{"formula": "tetragonal V₃B₂", "sg": "P4/mbm", "case": "ε_biax = +0.8% in the (001) plane", "xc": "DFT (PBEsol)", "n(589 nm)": 3.549, "n(193 nm)": 1.401}
{"formula": "Au6Al", "sg": "R-3", "case": "at 5 GPa", "xc": "DFT (r2SCAN)", "remark": "doubtful", "n(589 nm)": 0.959}
{"formula": "orthorhombic CaGaNO", "sg": "Pca2₁", "xc": "HSE06+BSE", "n(589 nm)": 2.175}
{"formula": "HfZrGe2O8", "sg": "P-42m", "xc": "DFT (r2SCAN)", "remark": "doubtful: two programs disagree under PBEsol", "n(589 nm)": 2.384}
{"formula": "rhombohedral BaNiCl₆", "sg": "R3̄m", "xc": "DFT (PBEsol)", "n(589 nm)": 1.520, "n(193 nm)": 2.182, "optical extinction coefficient at a wavelength of 193 nm": 0.436}
{"formula": "rhombohedral Ta₃Mo₅", "sg": "R32", "xc": "DFT (PBEsol)", "remark": "doubtful: two programs disagree under PBEsol", "n(589 nm)": 3.704, "optical extinction coefficient at a wavelength of 589 nm": 4.586}
{"formula": "tetragonal NbIr", "sg": "P4/mmm", "case": "+2% [001] uniaxial strain", "xc": "DFT (r2SCAN)", "remark": "doubtful: two programs disagree under PBEsol", "n(589 nm)": 4.431, "optical extinction coefficient at a wavelength of 589 nm": 3.264}
{"formula": "monoclinic W₅Mo₇", "sg": "P2/m", "case": "ε_biax = +2% in the (001) plane", "xc": "DFT (r2SCAN)", "remark": "doubtful", "n(589 nm)": 3.932}